First-principles data

[ωB97M-V/SMD//B3LYP-D4] wet chemical oxidation of the Si-Si bond of SiF₃-Si(SiH₃)₃ (Si cluster model) with aqueous H₂O₂, 3 more waters included explicitly, 1 mol dm⁻³ etchant, oxidation proceeds stepwise (remark: this method missed its lab check): complexation free energy at 25 °C (reactant complex minus separated reactants) = 27.8 kJ mol⁻¹, G_rel of the Si–O bond-forming, H-transfer transition state TS1 (25 °C, zero at separated reactants) = 33.5 kJ mol⁻¹, ΔG(separated reactants → intermediate adduct) at 25 °C = 27.0 kJ mol⁻¹, ΔG‡ of TS2 for Si–O formation with Si–Si cleavage, O–O cleavage and H transfer at 25 °C, measured from the separated reactants = 55.9 kJ mol⁻¹, ΔG of the product complex vs. separated reactants (25 °C) = -490.7 kJ mol⁻¹
[LC-ωPBE-D3(BJ)/SMD//B3LYP-D4] Si-N hydrolysis step in acidic wet etching of SiCN (modeled by the Si(CH₃)₃-NHSiH₃ cluster) with aqueous H₃O⁺, explicit solvation by 3 further H2O, 1 mol dm⁻³ etchant, by an associative mechanism (remark: this method missed its lab check): complexation free energy at 25 °C (reactant complex minus separated reactants) = 3.4 kJ mol⁻¹, ΔG of TS1 for Si-O bond formation at 25 °C with respect to the separate reactants = 36.9 kJ mol⁻¹, ΔG(separated reactants → intermediate adduct) at 25 °C = 32.2 kJ mol⁻¹, ΔG of the product complex vs. separated reactants (25 °C) = -26.5 kJ mol⁻¹
[ωB97M-V/C-PCM//B3LYP-D4] hydrolysis of the Si–O bond of SiF₃-OH in aqueous solution, +3 explicit H2O, pure H2O, associative (remark: this method missed its lab check): complexation free energy at 25 °C (reactant complex minus separated reactants) = 14.9 kJ mol⁻¹, ΔG of TS1 for Si-O bond formation at 25 °C with respect to the separate reactants = 16.8 kJ mol⁻¹, ΔG(INT1, adduct) at 25 °C relative to separated reactants = 14.3 kJ mol⁻¹, relative Gibbs energy of the adduct INT2 (25 °C, separated reactants as zero) = 20.0 kJ mol⁻¹, Gibbs free energy of TS3 (H transfer) relative to the separated reactants at 25 °C = 19.6 kJ mol⁻¹, Gibbs energy ΔG at 25 °C of the third intermediate (an adduct) referenced to infinitely separated reactants = 17.6 kJ mol⁻¹
[DLPNO-CCSD(T)/CBS//B3LYP-D4 plus ωB97M-V/SMD solvation] the aqueous cleavage of the B-N bond of B(OH)2-NHSiH3 (a cluster model of SiBN) by HF2⁻, 3 further explicit waters, etchant at 1 mol/L, associative path (remark: this method missed its lab check): complexation free energy at 25 °C (reactant complex minus separated reactants) = 21.3 kJ mol⁻¹, G_rel of the B–F bond-forming, H-transfer transition state TS1 (25 °C, zero at separated reactants) = 72.9 kJ mol⁻¹, ΔG(INT1, adduct) at 25 °C relative to separated reactants = 44.1 kJ mol⁻¹, TS2 free energy vs. free reactants (2 H transfers, 25 °C) = 68.3 kJ mol⁻¹, relative Gibbs energy of the adduct INT2 (25 °C, separated reactants as zero) = 4.1 kJ mol⁻¹, free energy at 25 °C of the third activated complex (cleavage of the B-N bond) with the separated reactants taken as zero = 30.6 kJ mol⁻¹